Computed values

crystal	case	functional	remark	result
hydroxylated α-cristobalite SiO2(101) with 4.9 single silanols per nm²	etch step (*O)2ZrF2 + HF(g) → (*O)ZrF3···*OH (HF adding across the Zr-O back bond; once the site has reacted with 1 HF; Zr in place of the reacting Si atom; the site also has a dative bond to *OH), 1.63 nm² surface cell	HSE06-D3(BJ)//r2SCAN+rVV10	not checked against measurements	adsorption energy before reaction (negative if bound) -0.55 eV; reaction energy (from the separated reactants to the product) -0.64 eV; reaction energy (from the separated reactants to the product, at the best site found) -0.73 eV
Cl-covered Si(001)-2×1	reaction SiH4(g) + Cl* → SiH3* + HCl(g) (exchange with a surface group; the two bonds swap partners) at a surface Si atom, 2.36 nm² cell	ωB97M-V//r2SCAN+rVV10 with a CCSD(T) cluster correction	not checked against measurements	adsorption energy before reaction (negative if bound) -0.13 eV